DFT results

ordered Ga0.25Al0.75Sb (space group Pm, #6) was studied in DFT-PBEsol, where its ΔHf equals -0.1 eV/atom. Cl2CsO6Rb (space group R3m, #160) was studied in DFT-PBE, where its Voigt–Reuss–Hill shear modulus equals 4.59 GPa, its VRH Young's modulus equals 11.75 GPa, its C11 equals 27.54 GPa, its C12 equals 10.61 GPa, its C13 equals 8.90 GPa and its C33 equals 5.91 GPa. Within DFT-PBE, a copper dopant on a zinc site (Cu_Zn) in Mg2O3Zn (space group C2/c, #15) (1 in 6) is found to have a total spin moment per cell of 1 Bohr magnetons and a largest atomic spin magnetic moment of 0.570 Bohr magnetons. Within DFT (LDA), the (100) surface of Ga2BAsSb2 (space group Imm2) (5.9 Å film) is found to have a γ_surf of 0.7 J m-2. A hafnium dopant on a titanium site (Hf_Ti) in a sheet of Se2Ti (25% Hf) was studied in RPBE+SOC, where its vacuum work function equals 5.2 eV. A sheet of BN (space group P-6m2) (1 layer) was studied in rVV10, where its electron affinity χ equals 1.4 eV. When BN (cubic, F-43m) is measured, the electron affinity is -0.3 eV. Within PBE+D3(BJ), a sheet of gamma-AlHO2 (space group Cmc2_1, #36) (1 layer) is found to have an electron affinity χ of 1.4 eV. The (010) surface of TiVSi4 (space group Amm2) (7.0 Å film) was studied in DFT-PBEsol, where its vacuum work function equals 4.6 eV. Within DFT (LDA), O3SnZn (space group C2/m, #12) is found to have an atomic volume of 12 Å3/atom. A neutral tellurium-on-selenium antisite (Te_Se) in a sheet of Sb2SeTe2 (35-atom cell) was studied in DFT-HSE06, where its calculated widest band gap in the vicinity of the Fermi level equals 1.260 eV and its calculated E_gap (HOMO-LUMO) equals 1.260 eV. Within EAM (force field), PdNiAuAg (space group Cm) is found to have a compression modulus of 156 GPa. A phosphorus dopant on a carbon site (P_C) in B5CLa (space group P4mm, #99) (1 in 4) was studied in DFT (LDA), where its average DOS within approximately ±0.4 eV of the Fermi level equals 0.251 states/eV per atom.